DFT results

According to r2SCAN with HSE06 band edges, interstitial H (Hᵢ) in Cu₁₀Te₄S₁₃ (space group Cm) has a zero-phonon line energy E_ZPL for capture of a hole by the defect with charge 0 of 0.87 eV, a relaxation energy E_rel (hole capture, initial charge 0) of 0.13 eV, an average phonon energy for hole capture in charge state 0 of 21 meV, a lower bound on the Huang–Rhys factor S for hole capture in charge state 0 of 5.9, a classical hole capture barrier (q = 0) of 1.09 eV and an emission peak energy for radiative hole capture in charge state 0 of 0.74 eV.